Simulation summary

According to DFT (r2SCAN), W in an interstitial position (W(i)) in monoclinic HfO2 (net spin 1 μB at charge -3 and 0 μB at charge -4) (remark: one charge is never the lowest (negative U); one charge would lose its carrier to a band; this method missed its lab check) has a (-3/-4) CTL above the VBM of 4.63 eV and a (-3/-4) CTL below the CBM of -0.04 eV.

At the r2SCAN with HSE06 band edges level, Sr at the Nb position (SrNb) in ferroelectric LiNbO3 (remark: the host's gap is unsure; the carriers probably lie mostly on the host's atoms) shows a (+3/+1) CTL above the VBM of 1.42 eV, a (+3/+1) CTL below the CBM of 3.62 eV, a (+1/-1) CTL above the VBM of 1.65 eV, a (+1/-1) CTL below the CBM of 3.38 eV, a (-1/-3) CTL above the VBM of 1.89 eV and a (-1/-3) CTL below the CBM of 3.14 eV.

At the DFT (r2SCAN) level, Ag at the In position (AgIn) in InP (in its lowest form at each charge) shows a (-1/-2) CTL above the VBM of 0.52 eV, a pressure coefficient of the (-1/-2) transition level relative to the valence band maximum of 10 meV/GPa and a linear pressure coefficient of E_CBM − ε(-1/-2) of 75 meV/GPa.

At the HISS level, the complex formed by a Si antisite on the N site and Al at the Si position (SiN–AlSi) in β-Si3N4 (P6_3/m) (on the N site with 3 Si neighbours at a mean 1.73 Å, net spin 0 μB at charge +2 and 1 μB at charge +1) (remark: it has rearranged away from the named sites; one charge is never the lowest (negative U); this method missed its lab check) shows a (+2/+1) CTL above the VBM of 2.20 eV and a (+2/+1) CTL below the CBM of 4.43 eV.

At the hybrid DFT (HSE06) level, the complex formed by an O vacancy and Al at the Si position (VO–AlSi) in zircon-type ZrSiO4 (in its lowest form at each charge) (remark: not checked against measurements) shows a (+2/+1) CTL above the VBM of 0.60 eV, a pressure coefficient of the (+2/+1) transition level relative to the valence band maximum of -14 meV/GPa and a linear pressure coefficient of E_CBM − ε(+2/+1) of 41 meV/GPa.

At the DFT (r2SCAN) level, the complex formed by Ga at the Si position and a C antisite on the Si site (GaSi–CSi) in 4H-SiC (in its lowest form at each charge) (remark: its two charges lie on unlike sites or axes; not checked against measurements) shows a (0/-1) CTL above the VBM of 0.30 eV, a pressure coefficient of the (0/-1) transition level relative to the valence band maximum of 2 meV/GPa and a linear pressure coefficient of E_CBM − ε(0/-1) of 1 meV/GPa.

According to hybrid DFT (HSE06), B at the Sn position (BSn) in Zn2SnO4 (P4_122) (remark: the host's gap may be too narrow; not checked against measurements) has a (+2/+1) CTL above the VBM of 0.95 eV and a (+2/+1) CTL below the CBM of 2.36 eV.

According to DFT (r2SCAN), Au on Si's site next to interstitial Li in diamond cubic Si (Fd-3m) (net spin 1 μB at charge -1 and 0 μB at charge -2) (remark: one charge would lose its carrier to a band; this method missed its lab check) has a (-1/-2) CTL above the VBM of 0.91 eV and a (-1/-2) CTL below the CBM of -0.14 eV.

According to DD-r2SCAN, P on Si's site next to P on Si's site in Si2N2O (Cmc21) (in its lowest form at each charge) (remark: not checked against measurements) has a (0/-2) CTL above the VBM of 6.47 eV, a pressure coefficient of the (0/-2) transition level relative to the valence band maximum of 43 meV/GPa and a linear pressure coefficient of E_CBM − ε(0/-2) of 20 meV/GPa.

According to hybrid DFT (HSE06), Sr at the Al position (SrAl) in InAl3P4 (P-43m) (an ordered alloy) (remark: a charge may not be stable; the host's gap may be too narrow; not checked against measurements) has a (+1/0) CTL above the VBM of 0.04 eV and a (+1/0) CTL below the CBM of 2.36 eV.

According to DD-RSH-CAM, Ce at the Al position (CeAl) in rhombohedral perovskite LaAlO3 (remark: less sure for a partly filled d or f shell; r2SCAN misplaces the host's 4f levels; the host's gap may be too wide; not checked against measurements) has a (+1/0) CTL above the VBM of 5.05 eV and a (+1/0) CTL below the CBM of 1.37 eV.

According to hybrid DFT (HSE06), Nb at the Be position (NbBe) in alpha-BeO (remark: less sure for a partly filled d or f shell; the host's gap may be too narrow) has a (0/-1) CTL above the VBM of 7.35 eV, a (0/-1) CTL below the CBM of 2.21 eV, a (-3/-4) CTL above the VBM of 9.06 eV and a (-3/-4) CTL below the CBM of 0.51 eV.